DFT results

r²SCAN run on YCu₂ScO₂Se₂ [P4mm] finished: atomic volume = 15.6 Å³/atom
r²SCAN+rVV10 run on Ca₃BrCl₅ [Cmmm] finished: atomic volume = 28.8 Å³/atom
r²SCAN+rVV10 run on K₂AcNpTe₄ [P2/m] finished: atomic volume = 38.8 Å³/atom
r²SCAN run on Cr2MnSnN [P4/mmm] finished: atomic volume = 13.9 Å³/atom
r²SCAN run on LuNi [Pnma] finished: atomic volume = 18.4 Å³/atom
r²SCAN+rVV10 run on AgReCl₄ [P-1] finished: atomic volume = 23.6 Å³/atom
r²SCAN run on NbCuAl [I4mm] finished: atomic volume = 14.7 Å³/atom
r²SCAN run on IrZnGa₄ [I4/mcm] finished: atomic volume = 16.4 Å³/atom